dimerized Ge(100) (2×1) with a single H chemisorbed on every dimer atom, recoil ejection of GeH from the surface, one run with GeH recoiling as a unit at an initial 8.04 eV along the outward normal, bound to the surface by 3 Ge–Ge bonds, its Ge starting 1.45 Å below the uppermost atom, 1.28 nm² supercell at 0 K
functional: r2SCAN molecular dynamics
force pulling the GeH back (at 12.97 fs): 3.21 eV/Å
force pulling the GeH back (at 25.45 fs): 3.95 eV/Å
force pulling the GeH back (at 39.38 fs): 2.50 eV/Å
force pulling the GeH back (at 55.92 fs): 1.32 eV/Å
force pulling the GeH back (at 76 fs): 0.80 eV/Å
force pulling the GeH back (at 97.51 fs): 0.75 eV/Å